Simulation summary

HSE06+D3 predicts that brookite O2Ti has a net spin moment of 0.00 μB per atom.
DFT-r2SCAN gives the (221) face of CoV (space group Pm-3m) a surface formation energy of 3.01 J/m2.
Boltzmann equation in r2SCAN predicts that Mg2N2Sr (space group P-3m1) has a fraction of the phonon thermal conductivity carried by interband tunneling at 300 K (r2SCAN BTE) of 2.00 %, a max-to-min anisotropy ratio of the phonon thermal conductivity at 300 K from r²SCAN BTE calculations of 1.51, a minimum over directions of the r2SCAN lattice thermal conductivity (LTC) at 300 K of 7.96 W m⁻¹ K⁻¹, a mean phonon Γ/ω at 300 K (r2SCAN BTE) of 1.60 % and a Tr(κ_L)/3 at 300 K from DFT (r2SCAN) and the Boltzmann transport equation of 10.69 W m⁻¹ K⁻¹.
DFT-r2SCAN gives BiCrO6Te (space group P-31c) a rigidity modulus of 71 GPa and a Young's modulus E of 185 GPa.